Formula	Space group	Theory	Theoretical smallest valence-to-conduction band separation at the same k-point [eV]	D<sub>calc</sub> [g/cm^3]	Energy relative to competing phases [meV per atom]	experimental value
H-type lanthanum disilicate	P-1	DFT-HSE06	6.64	4.98	20	La2Si2O7 (monoclinic, P21/c): density 4.85 g/cm³